Calculated properties

At the DFT-r2SCAN level, Ni at the coincidence interface of Ir(111) with N-terminated TiN(111) (most stable site, one solute atom per 1.02 nm², matched at 16:13 surface cells, rotated by 13.9°, TiN strained by 0.8% and 0.8%) (remark: an idealized interface, with no sites tried inside the TiN) shows a shortest Ni-N distance from the solute of 2.38 Å, a shortest Ni-Ir distance from the solute of 2.51 Å, a shortest Ni-Ti distance from the solute of 2.97 Å, a Bader charge of the Ni solute of 0.44 e, a Hirshfeld magnetic moment of the Ni solute of 0.35 μB and a Voronoi volume of the Ni solute of 13.8 Å³.